According to RPBE//rev-vdW-DF2, Al(CH$_3$CH(CH$_2$)CH$_3$)3 → Al(CH$_3$CH(CH$_2$)CH$_3$)2 + CH$_3$CH(CH$_2$)CH$_3$ (all species adsorbed, NiAl(110), Al/Ni termination) has a transition-state level on the energy profile, with the gas-phase reactant as zero of 0.86 eV.
According to RPBE//rev-vdW-DF2, the dissociation of adsorbed AlH(CH$_3$)$_2$ into adsorbed Al(CH$_3$)$_2$ and H on Al/Sc-terminated Al$_3$Sc(111) with 16.4 preadsorbed Al atoms per nm² (surface cell area 1.16 nm²) (remark: the barrier may be too high, as the path starts above the reactants' lowest state; counts from the reactant's rearranged layer) has a transition-state level on the energy profile, with the gas-phase reactant as zero of -0.53 eV.
At the RPBE//rev-vdW-DF2 level, the reaction Ir(C2H4)2(Cp)* → Ir(C2H4)2* + (Cp)* on Ir(111) (remark: the path may rise further; only an estimate, as no saddle converged) shows a transition-state level on the energy profile, with the gas-phase reactant as zero of 1.09 eV.
According to RPBE//rev-vdW-DF2, the reaction AlHI2* → AlHI* + I* on Mo(110) has a transition-state level on the energy profile, with the gas-phase reactant as zero of -2.70 eV.
According to RPBE//rev-vdW-DF2, the reaction Co(iPr-amd)2* → Co(CH3CH(CH2)NC(CH3)NCH(CH3)CH3)(iPr-amd)* + H* on Co(0001) (iPr-amd: N,N'-diisopropylacetamidinate) (remark: may be bound too weakly, as this method favours another spin) has a transition-state level on the energy profile, with the gas-phase reactant as zero of 2.82 eV.
According to RPBE//rev-vdW-DF2, Al(C$_2$H$_5$)$_3$* → Al(C$_2$H$_5$)$_2$* + C$_2$H$_5$* on I-precovered, Al-terminated Al$_3$Ti(110) (6.4 I/nm²) (surface cell area 1.4 nm²) (remark: the barrier may be too high, as the path starts above the reactants' lowest state) has a transition-state level on the energy profile, with the gas-phase reactant as zero of 3.70 eV.
According to rev-vdW-DF2, SiH$_2$(CH$_3$)$_2$(ads) → SiH$_2$CH$_3$(ads) + CH$_3$(ads) on Ru(0001) (remark: this method missed its lab check; it probably has a faster way to split; only an estimate, as no saddle converged; a reactant or product has no intact minimum) has a transition-state level on the energy profile, with the gas-phase reactant as zero of -2.11 eV.
According to optB88-vdW//rev-vdW-DF2, the reaction Al(iPr-amd)Cl2* → AlCl2* + iPr-amd* on Al/Co-terminated CoAl(110) (iPr-amd: N,N'-diisopropylacetamidinate) (remark: the same calculation in rev-vdW-DF2 missed its lab check) has a transition-state level on the energy profile, with the gas-phase reactant as zero of -1.53 eV.
At the RPBE//rev-vdW-DF2 level, the elementary step N$_2$H$_4$* → NH$_2$NH* + H* on CH$_2$CHCH$_2$-covered Rh(111) with 2.0 preadsorbed CH$_2$CHCH$_2$ per nm² (surface cell area 1.01 nm²) (remark: any barrier to entering the layer is left out) shows a transition-state level on the energy profile, with the gas-phase reactant as zero of 0.55 eV.
According to RPBE//rev-vdW-DF2, the cleavage of adsorbed SiH$_3$F into adsorbed SiH$_2$F and one H adatom on the Si-terminated (021) face of TiSi$_2$ in the C49 structure (lattice constants ordered a < c < b) has a transition-state level on the energy profile, with the gas-phase reactant as zero of 0.41 eV.
At the RPBE//rev-vdW-DF2 level, the dissociation Al(C$_2$H$_5$)$_2$(acac)* → Al(C$_2$H$_5$)$_2$* + acac* on the Al/Rh-terminated RhAl(110) surface (acac: acetylacetonate) (remark: only an estimate, as no saddle converged) shows a transition-state level on the energy profile, with the gas-phase reactant as zero of 1.90 eV.
According to RPBE//rev-vdW-DF2, the dissociation of adsorbed HCl into adsorbed Cl and H on the Si-terminated (112) surface of tetragonal MoSi$_2$ at an initial nitrogen coverage of 9.7 atoms/nm² (surface cell area 1.24 nm²) (remark: the layer has a lower arrangement that the search missed; the barrier may be too high, as the path starts above the reactants' lowest state; the surface itself rearranges; may include a further rebuilding of the surface) has a transition-state level on the energy profile, with the gas-phase reactant as zero of 0.73 eV and a transition-state energy relative to that on the clean surface, both referenced to the gas phase of 0.44 eV.
At the rev-vdW-DF2 level, the bond-breaking step that turns adsorbed AlHF$_2$ into adsorbed AlHF plus fluorine adatom on Al/Ir-terminated IrAl(110) (remark: this method missed its lab check; the saddle has no imaginary mode on a rigid slab) shows a transition-state level on the energy profile, with the gas-phase reactant as zero of -1.91 eV.
At the RPBE//rev-vdW-DF2 level, the reaction Cu(iPr-amd)* → Cu(CH3CH(CH2)NC(CH3)NCH(CH3)CH3)* + H* on Al-terminated θ-CuAl2(001) precovered with 21.9 Cu per nm² (1.83 nm² cell, iPr-amd: N,N'-diisopropylacetamidinate) (remark: the surface itself rearranges; counts from the reactant's rearranged layer; the top may be too high, as its layer is in a higher form than the reactant's; the layer is metastable) shows a transition-state level on the energy profile, with the gas-phase reactant as zero of -0.78 eV.
At the RPBE//rev-vdW-DF2 level, C$_2$H$_4$(ads) → CH$_2$CH(ads) + H(ads) on the Cu(111) surface shows a transition-state level on the energy profile, with the gas-phase reactant as zero of 1.80 eV.
At the r²SCAN+rVV10//rev-vdW-DF2 level, the reaction NiCp2* → Ni(cyclo[CCHCHCHCH])(Cp)* + H* on Ni/Si-terminated NiSi(111) precovered with 2.6 H per nm² (surface cell area 1.54 nm²) (remark: the same calculation in rev-vdW-DF2 missed its lab check on clean surfaces' barriers; any barrier to entering the layer is left out) shows a transition-state level on the energy profile, with the gas-phase reactant as zero of -0.48 eV.